Simulation summary

formula; symmetry; theory; ωp [eV]; vF,rms [×10⁵ m/s]; ρλ [×10⁻¹⁶ Ω m²]; ωp,min [eV]; largest principal value of ωp [eV]; resistivity–mean free path product along the best axis [×10⁻¹⁶ Ω m²]
orthorhombic AlZn5Ti2; Pbam, #55; r²SCAN; 3.91; 4.21; 15.3; 3.70; 4.11; 13.6
Sc5Ni2Ga5; C2/m; r²SCAN; 2.51; 2.41; 20.6; 2.47; 2.57; 20.1
rhombohedral ordered SnTe0.5Se0.5; R3m, #160; r²SCAN+rVV10; 0.74; 3.49; 325; 0.68; 0.85; 243
orthorhombic Am3Si4; Immm, #71; r²SCAN; 2.72; 3.25; 22.8; 1.89; 3.65; 13.1
hexagonal Ag6Sr2Ba; P6/mmm, #191; r²SCAN; 4.61; 8.16; 19.6; 3.72; 4.99; 17.1
trigonal Sn6PdSr2; P-3m1, #164; r²SCAN; 4.90; 8.27; 18.1; 3.86; 5.35; 15.4
monoclinic La6Sb5Te; C2/m, #12; r²SCAN+rVV10; 2.64; 6.26; 44.8; 2.58; 2.69; 42.4
NbRuPd2; Pmma; r²SCAN; 4.28; 4.13; 12.6; 3.24; 4.80; 9.58
orthorhombic PtNiZr; Cmcm, #63; r²SCAN; 3.73; 3.49; 13.8; 3.07; 4.05; 12.0
hexagonal In3Pt2PdSc3; P-62m, #189; r²SCAN; 3.79; 4.03; 15.4; 2.94; 5.07; 8.69
orthorhombic InTi4; Immm, #71; r²SCAN; 2.62; 2.74; 20.5; 1.59; 3.40; 12.2
monoclinic Au4Pd; C2/m, #12; r²SCAN; 7.29; 11.4; 10.7; 6.81; 7.58; 9.86
tetragonal AuNb3; P4/mmm, #123; r²SCAN; 5.12; 4.67; 9.24; 4.93; 5.48; 8.29
Ba5Ca; Cmmm; r²SCAN; 1.84; 3.00; 45.6; 1.36; 2.07; 36.9
tetragonal ordered BaMg0.5Zn3.5; P-4m2, #115; r²SCAN; 4.74; 5.09; 12.7; 4.09; 5.03; 10.9
Ca4RhAg; C2/c; r²SCAN; 2.82; 3.94; 25.8; 2.57; 3.20; 20.3
rhombohedral SnAs2Po4; R-3m, #166; r²SCAN+rVV10; 1.30; 6.36; 195; 1.14; 1.37; 177
In6Bi; R-3; r²SCAN; 7.95; 12.3; 10.0; 7.92; 7.99; 9.78
orthorhombic Au2CaSb; Pmmm, #47; r²SCAN; 4.98; 10.1; 21.0; 3.01; 6.03; 15.4
orthorhombic Ga5AuBa2; Cmcm, #63; r²SCAN; 2.67; 4.08; 30.9; 1.92; 2.98; 24.9
trigonal Zn8NbHf3; P3m1, #156; r²SCAN; 2.74; 3.23; 23.1; 2.45; 2.87; 20.8
tetragonal La4Ge2Bi; I-42d, #122; r²SCAN; 1.45; 1.91; 49.8; 1.23; 1.81; 32.7
orthorhombic SnPd3Ba3; Cmcm, #63; r²SCAN; 2.15; 2.84; 33.8; 1.48; 2.94; 20.8
Mo2Rh5Pt5; C2/m; r²SCAN; 3.40; 2.98; 13.8; 3.22; 3.53; 12.6